Simulation summary

Crystal; Symmetry; Functional; Remark; Result
face-centered cubic aluminum(111) on trigonal lanthanum oxysulfide (0001), lattice match 4; -; r2SCAN+rVV10; -; "shortest interfacial contact distance 1.86 Å; dipole potential step across the interface 1.80 eV"
body-centered cubic molybdenum(100)/B1 lithium fluoride (100) interface; -; r2SCAN+rVV10 with HSE06 band edges; this method failed a lab check: a barrier's change between two metals on one substrate; "barrier height Φ_Bn 4.54 eV; barrier height Φ_Bp 7.31 eV"
GaAs0.75Sb0.25/In0.5Ga0.5As0.125P0.875 on GaAs(001); -; HSE06+SOC; -; "conduction band lineup (In0.5Ga0.5As0.125P0.875 measured from GaAs0.75Sb0.25) 0.0999 eV; valence band lineup (GaAs0.75Sb0.25 measured from In0.5Ga0.5As0.125P0.875) 0.742 eV; calculated E_g(GaAs0.75Sb0.25) 0.941 eV; calculated E_g(In0.5Ga0.5As0.125P0.875) 1.78 eV"
orthorhombic BaPdS2(010) with a B3 beryllium telluride (110) overlayer; -; r2SCAN+rVV10 with HSE06 band edges; -; "valence band lineup (BeTe measured from BaPdS2) 1.03 eV; conduction band lineup (BeTe measured from BaPdS2) 2.21 eV"
hexagonal magnesium telluride (10-10) on antifluorite sodium telluride (111); -; r2SCAN+rVV10; -; "work of interfacial separation 0.367 J m-2; shortest interfacial contact distance 2.93 Å; dipole potential step across the interface 1.85 eV"
cubic zinc selenide (100) on hexagonal zinc sulfide (10-10); -; r2SCAN+rVV10; -; "work of interfacial separation 0.556 J m-2; shortest interfacial contact distance 2.28 Å; dipole potential step across the interface -0.252 eV"
P-6m2 NbN(10-10) on Fm-3m CaSe(100), fit 2; -; r2SCAN+rVV10; -; "shortest interfacial contact distance 2.95 Å; dipole potential step across the interface 0.703 eV"
trigonal tantalum hemicarbide (0001) on hexagonal gallium nitride (0001)B, lattice match 3; -; r2SCAN+rVV10; this method failed a lab check: work of separation; work of interfacial separation 4.51 J m-2
InGeSbO6; P321; r2SCAN+rVV10; -; "shear modulus of elasticity 97 GPa; E-modulus 252 GPa"
V5B6; Cmmm; r²SCAN; -; "density 5.60 g/cc; signed distance to the hull of all other phases (positive above) 6 meV per atom; density of states at the Fermi level 0.36 per eV per atom"
rhombohedral KLaO2(10-14) on monoclinic zinc pyrovanadate (021); -; r2SCAN+rVV10; -; "work of interfacial separation 0.650 J m-2; shortest interfacial contact distance 1.87 Å; dipole potential step across the interface -1.85 eV"
tetragonal CoPt(100) on cubic zinc sulfide (110); -; r2SCAN+rVV10; this method failed a lab check: work of separation; work of interfacial separation 1.51 J m-2